Calculated properties

transition state for the gas-phase ligand-exchange reaction HfCl<sub>4</sub> + In(CH<sub>3</sub>)<sub>3</sub> → Hf(CH<sub>3</sub>)Cl<sub>3</sub> + In(CH<sub>3</sub>)<sub>2</sub>Cl, step 2 of the 2-step singlet mechanism by ωB97X-D3(BJ) -> magnitude of the imaginary frequency 61 cm-1, total Hirshfeld charge on the first reactant's atoms -0.22 e
4H-carborundum, F at the C position, 4H polytype, hexagonal C site, charge state -1, F relaxed off-center by r²SCAN + T-matrix (remark: not checked against measurements; the defect's scattering is probably a little low; a charged defect's resonance can depend on the cell's size) -> lowest resonant phonon-scattering frequency (sharp or broad, from the scattering phase shifts) 4.7 THz
ZrO<sub>2</sub> in the polar orthorhombic Pca2_1 phase, coherent (nucleation-free) switching through Pbcm, oxygen shifting across the cation planes, (011) film, +3% biaxial strain by HSE06 on r²SCAN+rVV10 geometries -> calculated band gap (at the transition state) 5.45 eV
wurtzite aluminium nitride [P6<sub>3</sub>mc, hexagonal], Ti at the Al position complexed with Li at the Al position, charge -2, spin 1/2, about Cs symmetry, nucleus: N with 3 Al at 1.86 to 1.87 Å and 1 Ti at 2.16 Å, 2.16 Å from the atom with the most spin by r²SCAN on HSE06 geometries (remark: in a test radical the isotropic part was over 25% off the all-electron value) -> isotropic ¹⁴N hyperfine coupling a -1.34 MHz, axial ¹⁴N hyperfine coupling b (A∥ = a + 2b) 1.02 MHz
amorphous In-Ga oxide (In:Ga = 1:5), Ga atom (bonded to 4 O; 3.94 Å from the defect) at interstitial H (charge +1; as a hydroxyl; nearest metals Ga at 2.3 Å, In at 2.6 Å, Ga at 2.7 Å, In at 2.9 Å and In at 2.9 Å) by LAK on r²SCAN geometries (remark: such values missed their lab check; a learned potential made the glass; the sign means little, as η is near 1) -> quadrupole coupling C_Q of ⁷¹Ga -16.3 MHz
Si<sub>3</sub>N<sub>4</sub>(0001) (β phase, NH<sub>2</sub>: 6.0 nm⁻², NH: 6.0 nm⁻²), Sb atom (in C4H10O2Sb; bonded to 2 O, and to N of the surface) of the adsorbed product of the step N-H* + Sb(OEt)3 → N-Sb(OEt)2* + EtOH, adsorbate coverage of 0.67 per nm² by r²SCAN on r²SCAN+rVV10 geometries (remark: the product may have lower forms) -> Bader charge of Sb (ground state) 1.76 e
amorphous SiO2 on amorphous InGaZnO4 (model 2), Ga atom (bonded to 3 O at 1.78 to 1.83 Å and 1 Cl at 2.26 Å; bonded to the added Cl; 6.3 Å into the amorphous InGaZnO4 from the interface) at an O vacancy with added Cl (charge +1; 6.4 Å into the amorphous InGaZnO4 from the interface) in a stack by PBEsol ΔSCF on HSE06 geometries (remark: atoms' shifts narrowly missed their lab check; one small model of the interface; includes a wider rearrangement of the stack) -> core-level Ga 2p binding-energy shift (relative to the same atom without the defect) 0.24 eV, initial-state part of the Ga 2p shift (relative to the same atom without the defect) 0.39 eV, final-state (screening) part of the Ga 2p shift (relative to the same atom without the defect) -0.15 eV
Ga-Zn-O in the amorphous phase (Ga:Zn at. ratio 1:1), Ga atom (bonded to 4 O; 1.98 Å from the defect) at an O vacancy (charge 0; the missing O was bonded to 2 Ga and 1 Zn; nearest metals Ga at 1.4 Å, Zn at 1.9 Å, Ga at 2.0 Å, Ga at 3.3 Å and Ga at 3.4 Å) by HSE06 on r²SCAN geometries (remark: such values missed their lab check; a learned potential made the glass) -> quadrupole coupling C_Q of ⁷¹Ga 21.8 MHz